formula, space group, system, functional, remark, result
ordered Hf0.5Zr0.5O2, "Pc, no. 7", "carbon incorporated on the oxygen sublattice (C(O)), polar orthorhombic phase, Hf and Zr in alternate (001) planes, charge -1, spin 1/2, on the O site with 2 Hf and 2 Zr at a mean 2.19 Å, about C1 symmetry, nucleus: O with 2 Zr at 2.13 to 2.25 Å and 2 Hf at 2.15 to 2.27 Å, 2.53 Å from the atom with the most spin", DFT-HSE06, this charge is never the stable one, principal ¹⁷O hyperfine value (smallest in size) -22.9 MHz; principal ¹⁷O hyperfine value (middle in size) -23.2 MHz; principal ¹⁷O hyperfine value (largest in size) -53.8 MHz; core-polarization part of the isotropic ¹⁷O hyperfine coupling 8.11 MHz
Al3Ir, "P6_3/mmc, #194", "off-center substitutional Cl at the Al site, the 2b Al site", r²SCAN + defect scattering theory, not checked against measurements; the lattice has imaginary phonons in one or more functionals, residual resistivity in the dilute limit (averaged over directions) 106 μΩ cm per at.%; residual resistivity in the dilute limit (along a) 116 μΩ cm per at.%; residual resistivity in the dilute limit (along c) 86.8 μΩ cm per at.%
a free-standing (100) film of 3 cation layers cut from monoclinic (P21/c) HfO2, -, bare, r²SCAN+rVV10, not checked against measurements; it may have no barrier to the lower form; only metastable, effective coordination number in cation layer 1 (counted from the face with the higher vacuum level) 5.3; effective coordination number in cation layer 2 (counted from the face with the higher vacuum level) 6.6; effective coordination number in cation layer 3 (counted from the face with the higher vacuum level) 4.6
missing oxygen atom in amorphous In-Ga oxide with an In-to-Ga atomic ratio of 3:1, -, "first shell of O site = 4 In, mean, n = 5 sites", DFT-HSE06, a learned potential made the glass; not checked against measurements, "lowest single-hop barrier (charge +2, the vacancy moves) 0.60 eV"
gaseous POBr2, -, name: dibromooxophosphorus, ωB97X-D3(BJ), -, zero-point energy 0.172 eV
"InGaZnO4 (amorphous, low density, 4.75 g/cm³)", -, "In atom (bonded to 5 O; to 4 O without the defect; 3.06 Å from the defect) at interstitial H (charge +1; as a hydroxyl; nearest metals Zn at 2.6 Å, Zn at 2.6 Å and In at 3.1 Å)", LAK on r²SCAN geometries, "such values missed their lab check, which had only other elements; a learned potential made the glass", quadrupole coupling C_Q of ¹¹⁵In -316 MHz
"In/Ta co-substituted Pca2₁ Hf0.5Zr0.5O2 (In on 3.12% of cation sites, Ta on 3.12% of cation sites)", -, "cell and ions relaxed to zero stress, single Hf15Zr15InTaO64 SQS cell, single-domain state, 1 along the long axis, 3 along P measured from the fluorite phase", r²SCAN+rVV10, -, clamped-ion piezoelectric constant e33 0.64 C/m²; internal-strain part of the piezoelectric constant e33 -2.17 C/m²; clamped-ion elastic constant C33 438 GPa
wurtzite AlN, P63mc, "Li on Al's site, charge -2", DFT-r2SCAN, -, distance from Li to N (the 3 nearest N) 2.02 Å; stretching force constant between Li and N (the 3 nearest N) 2.0 eV/Å²; distance from Li to N (the 4th nearest N) 2.06 Å; stretching force constant between Li and N (the 4th nearest N) 1.3 eV/Å²
amorphous SiO2 with 4.1 F per nm², -, "reaction F* + HfCl4 → Cl* + HfFCl3, 1.45 nm² cell", ωB97M-V//r²SCAN+rVV10, r2SCAN+rVV10 missed its lab check on barriers; an unconfirmed saddle; one patch of a glass that a learned potential made; the slab has a lower form, activation barrier (from the adsorbed state) 0.92 eV; transition-state energy (relative to the separated reactants) 0.26 eV
free-standing monolayer h-BN with a four-atom hole (one N and its three neighbours) whose 6 rim atoms are replaced by O, -, in a periodic sheet of 68 atoms, HSE06-D3(BJ) on r²SCAN+rVV10 geometries, -, theoretical gap between the filled and empty levels at Γ 5.85 eV
wurtzite gallium nitride, -, hafnium incorporated on the gallium sublattice (Hf(Ga)), DFT-HSE06, -, "distance from the Hf atom to its nearest neighbour, N (charge +1) 2.02 Å; displacement of the Hf atom from the lattice site (charge +1) 0.04 Å"
an isolated pair of neutral Re and Au atoms, -, "lowest electronic state found, head-on collision, by centre-of-mass energy", scalar-relativistic PBE0, not checked against measurements, distance of closest approach (at 1000 eV) 0.777 Å; distance of closest approach (at 3000 eV) 0.588 Å
gas-phase protolysis Ir(EtCp)(chd) + HCOOH → Ir(HCOO)(chd) + EtCpH, -, "EtCpH: 1-ethylcyclopentadiene, chd: 1,3-cyclohexadiene", PBE0-D3(BJ)//ωB97X-D3(BJ), the same calculation in ωB97M-V missed its lab check on activation energies, "activation enthalpy at 298 K (from separated reactants, singlet path) 130.7 kJ/mol"
amorphous In-Zn-O with In:Zn = 1:3, -, "O atom (bonded to 1 In and 3 Zn; 3.28 Å from the defect) at an O vacancy (charge 0; the missing O was bonded to 2 In and 2 Zn; nearest metals Zn at 1.6 Å, In at 2.0 Å, Zn at 2.2 Å, In at 2.6 Å and Zn at 2.7 Å)", LAK on r²SCAN geometries, "such values missed their lab check; a learned potential made the glass; it may ionize in a larger cell; the sign means little, as η is near 1", quadrupole coupling C_Q of ¹⁷O 2.19 MHz
gaseous Ta(OMe), -, name: methoxotantalum, ωB97M-V without VV10//ωB97X-D3(BJ), not checked against measurements, mean static electronic polarizability 14.7 Å³
"Pt(110) slab, initially bare, with Cl surface coverage of 4.6 atoms per square nanometre", -, "reaction HCl(g) → Cl(surface) + 1/2 H2(g), surface area of 0.87 nm² per cell", r²SCAN+rVV10, this method missed its lab check; its electronic state is in doubt; r2SCAN+rVV10's magnetism here may be an artefact, mean reaction energy (from zero up to this coverage) -1.22 eV
gas-phase reaction MoF6 + Si(NH2)(OSiH3)3 → Mo(NHSi(OSiH3)3)F5 + HF, -, second reactant: a molecular model of an amino group on oxide; surface modeled: silicon oxynitride, transition-state theory with Eckart tunneling on PW6B95-D3(BJ)//ωB97X-D3(BJ), not checked against measurements, "log10 of the rate constant in cm³ molecule⁻¹ s⁻¹ (100 °C, high-pressure limit) -25.3; log10 of the rate constant in cm³ molecule⁻¹ s⁻¹ (200 °C, high-pressure limit) -23.5; log10 of the rate constant in cm³ molecule⁻¹ s⁻¹ (300 °C, high-pressure limit) -22.3; log10 of the rate constant in cm³ molecule⁻¹ s⁻¹ (400 °C, high-pressure limit) -21.4"
α-Ta2C, P-3m1, -, rev-vdW-DF2, not checked against measurements, harmonic free energy of formation at 200 °C -0.630 eV/atom; harmonic free energy of formation at 300 °C -0.625 eV/atom; harmonic free energy of formation at 400 °C -0.620 eV/atom
"Si(100)-(2×1), with one OH and one H on each dimer, and every OH on the same side of the row", -, "C atom (in C3H7O; bonded to 3 H and C; one of 2 alike) of reacted acetone (turned into C3H7O (with H from the slab, on Si)), coverage 0.85 per nm²", r²SCAN ΔSCF on r²SCAN+rVV10 geometries, not checked against measurements; other products may be lower, core-level C 1s binding-energy shift (relative to C bonded to 3 H and C in gaseous acetone) -2.05 eV; initial-state part of the C 1s shift (relative to C bonded to 3 H and C in gaseous acetone) -0.44 eV; final-state (screening) part of the C 1s shift (relative to C bonded to 3 H and C in gaseous acetone) -1.61 eV
PH3 adsorbate on Rh(211), -, -, r²SCAN+rVV10//rev-vdW-DF2, the same calculation in rev-vdW-DF2 missed its lab check on binding energies; the slab's lower magnetic state isn't used, harmonic free energy of adsorption at 10 Pa (200 °C) -0.80 eV; harmonic free energy of adsorption at 10 Pa (300 °C) -0.58 eV; harmonic free energy of adsorption at 10 Pa (400 °C) -0.36 eV
gaseous SiMe3, -, name: trimethylsilyl radical, binary-encounter-Bethe (BEB) theory on Hartree-Fock orbitals with an ωB97M-V threshold, not checked against measurements, total electron-impact ionization cross section at 50 eV 12.1 Å²; total electron-impact ionization cross section at 70 eV 12.5 Å²; total electron-impact ionization cross section at 100 eV 11.9 Å²; total electron-impact ionization cross section at 200 eV 9.16 Å²; total electron-impact ionization cross section at 500 eV 5.23 Å²; total electron-impact ionization cross section at 1000 eV 3.13 Å²
gas-phase reaction Rh(CH2CHCHCH2)Cp → Rh(CH2CHCHCH2) + Cp, -, -, ωB97M(2)//PBE0-D3(BJ), not checked against measurements; far from the other functionals, reaction enthalpy at 298 K 477.8 kJ/mol
amorphous Ga-Zn oxide (Ga:Zn = 1:2), -, "O atom (bonded to 4 Zn; 3.44 Å from the defect) at interstitial H (charge +1; as a hydroxyl; nearest metals Ga at 2.4 Å, Zn at 2.5 Å, Zn at 2.6 Å, Ga at 2.8 Å and Zn at 3.1 Å)", LAK on r²SCAN geometries, such values missed their lab check; a learned potential made the glass, quadrupole coupling C_Q of ¹⁷O 3.53 MHz
TS for inward diffusion of H at Al-terminated RuAl(100), -, "θ_H = 9.8 nm⁻² (7 atoms/cell), least-bound adatom between its lowest on-surface minimum and its lowest subsurface minimum at depth ≤ 2.15 Å, rest of the adlayer still adsorbed", rev-vdW-DF2, -, "largest displacement of a host atom (in the cell, from all its H atoms together) 0.51 Å; strain energy of the host lattice (in the cell, from all its H atoms together) 1.31 eV"